At the hybrid DFT (HSE06) level, complex of one oxygen vacancy and 2 fluorine atoms near the a-SiO<sub>2</sub>/a-InGaZnO<sub>4</sub> interface (2.2 Å into the a-InGaZnO<sub>4</sub> from interface 1) (remark: one site in one model; a lower structure may be missing; not checked against measurements) shows an E<sub>B</sub> (bound if positive) relative to 2 separate interstitial F atoms at 5.1 Å in a-InGaZnO<sub>4</sub>, for E<sub>F</sub> = E<sub>VBM</sub>(a-InGaZnO<sub>4</sub>) of -3.34 eV and a F binding energy, positive when bound, referenced to 2 separate F_i 5.1 Å into a-InGaZnO<sub>4</sub>, E<sub>F</sub> at mid-gap of a-InGaZnO<sub>4</sub> of 1.91 eV.